Within r2SCAN+rVV10, La$_4$IrAsTe$_2$ [P2/m, no. 10] (remark: metallic, and in good metals electrons carry most of the heat) is found to have a P-wave velocity V$_P$ of 3.57 km/s, a shear wave velocity of 1.76 km/s, a Debye velocity of 1.97 km/s, a θ$_D$ of 186 K and a κ$_L$,min of 0.40 W/m·K.